Computed values

Within r2SCAN+rVV10, the etch step (*Si)Si(OH)3 + H2O(g) → *SiH + Si(OH)4(g) (H2O breaking the last Si-Si back bond; once the site has reacted with 2 H2O) on Si0.5Ge0.5(100)-2×1 with one H saturating the dangling bond of each dimer atom (Si site with initial bond lengths Si–O 1.63, 1.64, 1.64 Å and Si–Si 2.35 Å, 2.35 Å bond cleaved, 1.22 nm² cell) (remark: may include the relief of strain in an etched pit; one random arrangement of the alloy) is found to have a new Si-H bond length in the product of 1.48 Å.